Q: What does DFT (r2SCAN) give for ZrO2 (polar orthorhombic, No. 29) doped with Al on 3.12% of cation sites and H on 1.56% of anion sites (zero stress, single Zr31AlO63H SQS cell, homogeneous polarization switching with polar and spacer layers interchanged) (remark: the same calculation in r2SCAN+rVV10 missed its lab check; real films switch at far lower fields)?
A: The intrinsic E_c from the steepest slope of the path (forward) is 9.8 MV/cm and the intrinsic E_c from the steepest slope of the path (backward) is 7.0 MV/cm.

Task: estimate the HISS result for an yttrium substitutional on titanium in anatase (titanium dioxide) (total magnetic moment 1 μB for q = 0 and 0 μB for q = -1) (remark: the same atoms are lower as another defect; such values missed their lab check).
Answer: photon energy of vertical emission on electron capture at charge 0, if radiative 1.16 eV

Q: What does HISS give for a regular Hf–O bond near the interface of orthorhombic-phase Hf0.5Zr0.5O2(100) on amorphous Al2O3 (0.0 Å into the amorphous Al2O3 from interface 1, total charge 0, reaction: among the atoms of Hf-O + H2O, a step that breaks Al-O, Al-O, Al-O and O-H and forms Zr-O, Hf-O, Al-O, Al-O, Al-O and O-H) (remark: one path at one site in one model; not checked against measurements)?
A: The initial-state energy on the reaction path, measured from the bare neutral site and isolated H2O is -0.01 eV and the final-state energy on the reaction path, measured from the unreacted neutral site and isolated H2O is -0.09 eV.

Task: estimate the optB88-vdW//rev-vdW-DF2 result for the surface reaction CH3CH(ads) + O(ads) → CH2CH(ads) + OH(ads) on Ir(100) (remark: the same calculation in rev-vdW-DF2 missed its lab check).
Answer: ΔE‡ from the separately adsorbed reactants 0.89 eV

Q: What does PBEsol ΔSCF on r2SCAN+rVV10 geometries give for a surface Si atom (bonded to 3 Si, and to O of the adsorbate; 0.3 Å below the adsorbate-free surface's top heavy atom; one of 2 alike) beside reacted RuO4 (inserted into a surface Si-Si bond) on bare Si(100), with buckled dimers (p(2×2)) (coverage 0.85 per nm²) (remark: its lab check passed, but had no case like this; other products may be lower)?
A: The binding energy E_b of the silicon 2p3/2 level with respect to the vacuum level of the surface without adsorbates (calibrated to one measured line) is 104.54 eV and the Si 2p3/2 CLS relative to the substrate component is 0.20 eV.

Q: What does harmonic transition-state theory on r2SCAN+rVV10//rev-vdW-DF2 give for the reaction Cu(P(CH3)3)(Cp)* → Cu(Cp)* + P(CH3)3* on Al-terminated θ-CuAl2(001) precovered with 21.9 Cu per nm² (in-plane cell area 1.83 nm²) (remark: the same calculation in rev-vdW-DF2 missed its lab check on clean surfaces' barriers; an adsorbate's ring lies on the surface, and has nearly left its metal; it may split as it lands; the layer has a lower arrangement that the search missed; the layer is metastable; may be too fast, as any rise to the separated fragments isn't counted)?
A: The log10 of the forward rate constant in s⁻¹ at 200 °C is 10.7, the log10 of the forward rate constant in s⁻¹ at 300 °C is 11.0 and the log10 of the forward rate constant in s⁻¹ at 400 °C is 11.2.

Task: estimate the PBE0-D3(BJ) on r2SCAN+rVV10 geometries result for the reaction Ge-S + HBr → Ge-Br + H-S of one molecule with one Ge-S bond in amorphous GeS2 (at one 2.22 Å bond picked as typical, with the attacked Ge bonded to 4 S, and the leaving S to 2 Ge at an angle of 106° to the bond) (remark: the same calculation in r2SCAN+rVV10 missed its lab check on reaction energies; a learned potential made the glass).
Answer: ΔE_rxn (vs. free molecule + empty glass, negative = favourable) 0.02 eV

Task: estimate the hybrid DFT (HSE06) result for a nitrogen substitutional on oxygen paired with a titanium substitutional on hafnium in ordered Hf0.5Zr0.5O2 (Pc) (polar orthorhombic phase, Hf and Zr in alternate (001) planes, charge 0, spin 1/2, on the O site with 2 Hf and 1 Zr at a mean 2.11 Å, about C1 symmetry, nucleus: O with 1 Hf at 2.05 Å, 1 Ti at 2.07 Å and 1 Zr at 2.16 Å, 2.62 Å from the atom with the most spin) (remark: this charge is never the stable one; the sign means little, as η is near 1).
Answer: oxygen-17 quadrupole coupling constant (QCC) 1.73 MHz and η_EFG 0.93

Task: estimate the DFT (PBEsol) result for zirconium nitride (Fm-3m) (uniaxial tension along [100] superimposed on a constant hydrostatic pressure of 8 GPa, other stress components relaxed, stress and strain relative to the hydrostatic state).
Answer: true stress at 1% elongation 5.74 GPa, true stress at 2.5% elongation 13.3 GPa, true stress at 5% elongation 23.6 GPa and true stress at 7.5% elongation 31.0 GPa

Q: What does r2SCAN on HSE06 geometries give for a magnesium substitutional on boron paired with a missing nitrogen atom in c-boron nitride (charge +1, spin 1/2, about C3v symmetry, nucleus: B with 4 N at 1.55 to 1.57 Å, 2.56 Å from the atom with the most spin, mean of 3 alike)?
A: The net spin within the atom's Voronoi cell is 0.003 electrons.

Q: What does rev-vdW-DF2//r2SCAN+rVV10 give for the reaction AsH3(g) → AsH2* + H* (dissociative adsorption) at the two atoms of one dimer (bare As and bare As) on bare AlAs(001)-c(4×4)β (dimer at the middle position of its block, surface cell of 1.28 nm²) (remark: not checked against measurements)?
A: The E(pre-reaction complex) − E(surface) − E(gas-phase reactant) is -0.24 eV.

Task: estimate the RPBE on rescaled rev-vdW-DF2 geometries result for Si/Ti-terminated Ti5Si3(0001) with F in a subsurface interstitial position (weakest-bound F at 4.2 atoms/nm² (2/cell), most stable subsurface site at depth ≤ 2.15 Å, others still adsorbed) (remark: the same calculation in rev-vdW-DF2 missed its lab check on pure metals; run without spin, though it may be magnetic).
Answer: energy with respect to surface-adsorbed F 1.13 eV

Task: estimate the rev-vdW-DF2 result for Sn-substituted Ru(10-11) (one host atom replaced in the top layer).
Answer: Sn height above the topmost atoms of the clean surface 0.49 Å, off-site relaxation distance of tin 0.51 Å, shortest Sn–Ru distance 2.73 Å, q_Bader(Sn) 0.35 e and max. host atom displacement 0.09 Å

Q: What does rev-vdW-DF2 give for an ordered monolayer of the carboxylic acid C7H6O2 (R-COOH → RCOO* + H*, R = phenyl, H* on a surface anion) on clean rutile GeO2(110) slab (surface density 3.74 molecules per nm², 2 in each cell) (remark: sensitive to the slab's thickness)?
A: The average number of bonds between adsorbate and surface, N_b is 1.5 per molecule and the mean O_ads–Ge_surf bond length is 2.00 Å.

Q: What does rev-vdW-DF2//r2SCAN+rVV10 give for the reaction O-H* + O-Ta(NtBu)(NEt2)2* → (O)2Ta(NtBu)(NEt2)* + HNEt2 (later ligand exchange; following O-H* + Ta(NtBu)(NEt2)3 → O-Ta(NtBu)(NEt2)2* + HNEt2; the grafted Ta is bonded to one O of the surface) on amorphous Ta2O5 surface with an OH density of 4.7 nm⁻² (A = 1.27 nm² per surface cell) (remark: not checked against measurements; may be largely strain; one patch of a glass that a learned potential made; other bonds change too; the starting surface has a lower form)?
A: The reaction energy with products at infinite separation is 0.14 eV, the reaction energy, final state = products on the surface before desorption is -0.34 eV and the desorption energy of the gaseous product is 0.48 eV.

Task: estimate the TASK on r2SCAN+rVV10 geometries result for a ferroelectric Pca2_1 Hf0.5Zr0.5O2(001) film sandwiched between Mo(110) electrodes under short-circuit conditions (film 8 cation planes thick, ordered alloying, bcc Mo at the film's in-plane lattice constant, sharp monodomain, cubic fluorite reference for P, Ti monolayer substituting the top electrode's film-side first plane, polarization pointing from the bottom interface toward the top) (remark: not checked against measurements; a band edge is near the Fermi level in r2SCAN+rVV10, so carriers may spill into the film; electrons in the film probably pin an interface's barrier).
Answer: change of the top interface's conduction-band barrier relative to the unmodified interface -1.40 eV

Task: estimate the RPBE//rev-vdW-DF2 result for TiF4* on Si-terminated C54-TiSi2(111) precovered by F* at 13.2 nm⁻² (in-plane cell area 1.36 nm²) (remark: the same calculation in rev-vdW-DF2 missed its lab check on clean surfaces; the surface itself rearranges; the layer rearranges into a lower form than its reference; an adsorbed state may be short-lived; the layer has a lower arrangement that the search missed; the search may have missed a lower arrangement of the layer; may include a further rebuilding of the surface; the layer is metastable).
Answer: energy of adsorption (negative = exothermic) 0.12 eV and coverage-induced change in adsorption energy from the clean surface (positive if weaker) 0.02 eV

Task: estimate the r2SCAN+rVV10 result for the etch step (*N)2(*NH)SiF + HF(g) + HF(g) → (*N)2SiF2 + *NH2 + HF(g) (HF breaking the Si-N back bond (to *NH), with a second HF as the proton's relay) on a-Si3N4 with 4.3 NH2/nm² and 4.3 NH/nm² (Si site with initial bond lengths Si-F 1.61 Å and Si-N 1.70, 1.78, 1.82 Å, breaking the 1.70 Å bond, 1.16 nm² cell) (remark: this method missed its lab check on barriers; a higher saddle may lie on the way; its edge-sharing tetrahedra may be unusually reactive; one patch of a glass that a learned potential made; one site of one small amorphous model; the path runs on past a lower adduct; the saddle covers only a later part of the step; the surface is metastable, as it has a lower form).
Answer: barrier height relative to the separated reactants 0.54 eV

Q: What does RPBE-D3//r2SCAN+rVV10 give for GeH4 adsorbed on H-terminated 4H-SiC(0001), with one H on each top Si atom (molecular adsorption, coverage 1.02 nm⁻²) (remark: not checked against measurements)?
A: The adsorption energy, defined as E(adsorbate/surface) − E(surface) − E(free adsorbate) is -0.16 eV.

Q: What does PBEsol ΔSCF on r2SCAN+rVV10 geometries give for a surface Co atom (bonded to 9 Co, and to S of the adsorbate; 0.1 Å above the adsorbate-free surface's top heavy atom; one of 2 alike) beside intact adsorbed H2S on Co(0001) (clean surface) (θ = 1.19 nm⁻²) (remark: at best metastable, as a reacted form is lower; about the mean of a spin-split line)?
A: The Co 2p3/2 CLS relative to the substrate component is -0.14 eV.

Q: What does PBE0-D3(BJ) on r2SCAN+rVV10 geometries give for the reaction Al-O + H2 → Al-H + H-O of one molecule with one Al-O bond in amorphous HfAl2O5 (mean over 3 typical bonds) (remark: the same calculation in r2SCAN+rVV10 missed its lab check on reaction energies; a learned potential made the glass; the search is unsure in glasses with a metal; many such bonds gave no path; at some sites the attacked bond doesn't fully break)?
A: The ΔE_rxn (vs. free molecule + empty glass, negative = favourable) is 1.66 eV.

Q: What does r2SCAN+rVV10 give for the reaction O-GaEt2* + H2 → O-GaHEt* + C2H6 (co-reactant's ligand exchange; following O-H* + GaEt3 → O-GaEt2* + C2H6; the grafted Ga is bonded to one O and one OH of the surface) on α-cristobalite SiO2(101) surface with 4.9 single silanol groups/nm² (in-plane supercell area of 1.63 nm²) (remark: this method missed its lab check on barriers)?
A: The E_a (from the adsorbed state) is 1.83 eV, the E_TS relative to the separated reactants is 1.75 eV, the activation barrier for the reverse reaction, starting from the adsorbed products is 2.39 eV and the overall barrier E_b (biggest climb from any state to a downstream state, up to and including desorption) is 1.83 eV.

Q: What does RPBE-D3//r2SCAN+rVV10 give for SiMe3Cl adsorbed on fluorinated bixbyite In2O3(111), with 10.1 F per nm² (coverage 0.56 per nm², reacted: split into SiC3H9 (on F) and Cl (on In), 1 Si-Cl bond opened) (remark: not checked against measurements; one of several forms of this termination; other products may be lower)?
A: The reactive adsorption energy from the gas (negative if exothermic) is -1.44 eV.

Task: estimate the r2SCAN ΔSCF result for a native selenium interstitial in sphalerite zinc selenide (charge 0, atom: Se with 1 Se at 2.33 Å and 2 Zn at 2.37 to 2.47 Å, part of the defect) (remark: such values missed their lab check, which had only other elements).
Answer: Se 3d binding energy shift with respect to the pristine bulk -0.24 eV, initial-state contribution to the Se 3d core-level shift relative to the perfect crystal -0.17 eV and final-state relaxation contribution to the Se 3d BE shift from the perfect-lattice value -0.07 eV

Q: What does PBEsol on HSE06 geometries give for interstitial H (charge +1; at the interface; nearest its centre are H at 0.0 Å, N at 1.0 Å and O at 2.3 Å) in a stack of model of the nitrided SiO2–4H-SiC(11-20) interface (remark: atoms' shifts narrowly missed their lab check; one small model of the interface)?
A: The defect-induced C 1s BE shift in the initial-state approximation (one atom, 3.6 Å from the defect center) is 0.64 eV.

Task: estimate the DFT (PBEsol) result for monoclinic (P21/c) ZrO2 with V on 3.12% of the cation sites and N on 1.56% of the anion sites (stress-free, one quasi-random Zr31VO63N cell) (remark: not checked against measurements).
Answer: pseudocubic lattice parameter, shortest axis 5.125 Å, intermediate pseudo-cubic cell parameter 5.198 Å and longest pseudocubic axis 5.292 Å

Q: What does DD-PBE0 give for interstitial Cl in amorphous In-Ga-O with an In/Ga atomic ratio of 1/5 (at a site where it rests at charge -1 as a chloride ion, with Cl bonded to Ga at 2.51 Å, Fermi level at the conduction band minimum, against ½Cl2) (remark: a learned potential made the glass; not checked against measurements; one site in one model)?
A: The E^f (q = -1) is -2.12 eV.

Q: What does r2SCAN+rVV10 on rescaled rev-vdW-DF2 geometries give for inward diffusion of F at the Sc-terminated ScSi(010) surface (axes c < a < b, the most weakly bound atom of an adsorbed layer of 10.3 F atoms/nm² (6 per cell), with the others left on the surface, from its most stable site on the surface to that up to 2.15 Å deep) (remark: not checked against measurements; the saddle leads to a state with another adatom moved)?
A: The overall activation energy (no ZPE) is 1.43 eV.

Q: What does r2SCAN with a full core hole give for an O atom (of a hydroxyl; neighbours In at 2.12 Å (which has 5 O), In at 2.25 Å (6 O), In at 2.44 Å (6 O); H at 1.042 Å; 1.04 Å from the defect) at interstitial H (charge +1; as a hydroxyl; nearest metals In at 2.6 Å, In at 2.6 Å, In at 2.7 Å, In at 2.7 Å and In at 2.8 Å) in a-In–Ga–Zn–O with cation ratio In:Ga:Zn = 5:1:3 (1 eV line broadening, absolute energy scale set by the measured peak of ZnO) (remark: not checked against measurements; a learned potential made the glass)?
A: The X-ray absorption cross-section σ at O K-edge peak 1 of 4 is 0.79 Mb, the σ_peak (O K-edge, 2nd of 4 peaks) is 0.79 Mb, the O K-edge XAS peak height (absolute cross section, 3rd of 4 peaks) is 1.35 Mb and the oxygen K-edge X-ray absorption cross section at peak 4 of 4 is 0.41 Mb.

Task: estimate the DFT (r2SCAN) result for a Ga atom (bonded to 5 O; 3.84 Å from the defect) at interstitial H (charge +1; as a hydroxyl; nearest metals Ga at 2.4 Å, Ga at 2.4 Å, Ga at 2.8 Å, Ga at 3.0 Å and Ga at 3.3 Å) in a-Ga2O3 (remark: not checked against measurements; a learned potential made the glass; without the cell's charged background, about 0.2 eV higher per unit of positive charge; with the core hole its sign may differ).
Answer: initial-state Ga 1s core-level binding energy shift relative to the Ga average in the defect-free film 0.23 eV and initial-state ΔBE(Ga 1s) vs. the same atom without the defect 0.01 eV

Q: What does PBEsol ΔSCF on r2SCAN+rVV10 geometries give for a Cl atom (bonded to Nb; Cl-Nb 2.32 Å; one of 3 alike) of intact adsorbed NbCl5 on amorphous HfO2 with 6.7 OH per nm² (coverage 0.84 per nm²) (remark: its lab check passed, but had no case like this; one small patch, and a learned potential made the glass; a bond of the surface opens)?
A: The binding energy E_b of the chlorine 2p3/2 level with respect to the vacuum level of the surface without adsorbates (calibrated to one measured line) is 202.76 eV.

Q: What does DFT (r2SCAN) give for an O atom (bonded to 4 Zn; 3.79 Å from the defect) at an O vacancy (charge +2; the missing O was bonded to 4 Zn; nearest metals Zn at 2.3 Å, Zn at 2.4 Å, Zn at 2.6 Å, Zn at 3.3 Å and Zn at 3.4 Å) in amorphous Ga-Zn oxide (Ga:Zn = 1:5) (remark: such values missed their lab check; a learned potential made the glass; the sign means little, as η is near 1)?
A: The ¹⁷O quadrupolar coupling constant C_Q is 1.04 MHz and the quadrupolar asymmetry is 0.95.